## bare, unpassivated (001) surface of the monoclinic polymorph of HfO₂, Cl atom (bonded to Ti, and to Hf of the surface) of intact adsorbed TiCl4, adsorbed at a surface density of 0.95 × 10¹⁴ per cm²
PBEsol ΔSCF on r2SCAN+rVV10 geometries results
remark: not checked against measurements; the surface is metastable, as it has a lower form; at best metastable, as a reacted form is lower
EB(Cl 2p3/2) − EB(Cl 2p3/2, Cl bonded to Ti in TiCl₄ gas): -1.13 eV